r2SCAN+rVV10 gives one H2O molecule on free-standing monolayer h-BN with a 16-atom hole (four rings, fused as in pyrene) whose 10 rim atoms each carry one H (the relaxed defect's two sides differ, and one is called the upper, in its physisorption well on the upper side) a height of its centre of mass above the sheet's mid-plane of 0.10 Å, an in-plane distance from the molecule's centre of mass to the defect centre of 1.13 Å, an acute angle between the line from the molecule's O to the mean of its H and the sheet's normal of 67 degrees, an atoms-in-molecules (AIM) net charge of the molecule of 0.01 e, a d_min(O_mol–H_sheet) of 2.45 Å and a longest of the molecule's O-H bond lengths of 0.966 Å.